{"compound": "Na2PtI6", "space_group": "R-3", "system": "+3% uniaxial strain along [11-20]", "method": "r2SCAN+D3(BJ)", "mean atomic volume [Å3/atom]": 35.3}
{"compound": "Cu2Al", "space_group": "Fm-3m", "system": "on the lattice of Au2Al", "method": "r2SCAN", "DOS within ~0.2 eV of EF [states/eV per atom]": 0.436, "Fermi velocity averaged over the Fermi surface [10⁵ m/s]": 10.38, "orientationally averaged unscreened plasma frequency [eV]": 8.483, "product of resistivity and electron mean free path, averaged over directions [10⁻¹⁶ Ω m²]": 7.496}
{"compound": "Sc5AlN6", "space_group": "No. 10", "method": "HSE06", "formation energy per atom [eV per atom]": -1.91}
{"compound": "GeSi10C", "space_group": "P3m1", "system": "-1% biaxial strain in the (0001) plane", "method": "HSE12s", "energy relative to the unstrained structure [meV atom⁻¹]": 2.727, "⟨σ∥⟩ (tension positive) [GPa]": -2.401}
{"compound": "Pb5Si2C", "space_group": "P3m1", "method": "r2SCAN", "formation energy per atom [eV per atom]": 0.56}
{"compound": "YNi2GeP", "space_group": "I4mm", "method": "PBEsol+DMFT", "largest local d moment surviving at long times in the paramagnet [μ_B]": 0.050, "highest instantaneous on-site magnetic moment of the d electrons [μ_B]": 0.973, "QP mass enhancement": 1.163}
{"compound": "Zn3S2Se", "space_group": "No. 156", "system": "+3% (0001) biaxial strain, out-of-plane dimension fixed", "method": "LDA", "energy relative to the unstrained structure [meV atom⁻¹]": 18.57, "⟨σ∥⟩ (tension positive) [GPa]": 5.146}
{"compound": "Cs3KGaI5", "space_group": "No. 1", "method": "PET-MAD-S 1.6 (machine-learned potential)", "bulk modulus B [GPa]": 8}